Calculated properties

CaSc$_{4}$Zn$_{5}$(101) surface (P4/mmm), 6.6 Å film by DFT-r2SCAN -> calculated VBM–CBM gap 0.00 eV
MnP-type PdSi(110) surface, 7.3 Å film by DFT-PBEsol -> work function 4.67 eV
La$_{3}$N$_{6}$W$_{2}$ (I4/mmm) by PET-OMAD-S (machine-learned potential) (remark: doubtful: the cell is unstable against strain in DFT) -> elastic constant C$_{44}$ 32.66 GPa, ν$_{H}$ 0.337, polycrystalline longitudinal sound velocity 5.298 km/s, shear sound speed (polycrystalline) 2.627 km/s, Debye temperature from elastic constants 358.7 K
AgAu$_{4}$Cu$_{2}$Sn$_{5}$ (P3m1) by DFT-r2SCAN -> lattice parameter a 4.250 Å, lattice parameter c 16.13 Å
InBiO2 (P63/mmc), (10-10) surface, 14.5 Å film by DFT-PBEsol (remark: doubtful) -> work function 4.20 eV
Al$_{2}$O$_{9}$Sr$_{3}$Ta (P$\bar{3}$m1), substitutional Ca on the Sr site (Ca$_\text{Sr}$) (site 2 of 2), 1 in 9 by DFT-HSE06 -> substitutional energy 0.16 eV
SbSe$_{8}$V$_{4}$ (F$\bar{4}$3m) by HISS -> maximum local spin moment 1.996 Bohr magnetons
Fe$_{6}$Ni$_{2}$PdPt$_{3}$ (P4/mmm) by DFT-HSE06 (remark: doubtful: it includes the strain energy of another functional's geometry) -> ΔE$_{f}$ -0.33 eV atom⁻¹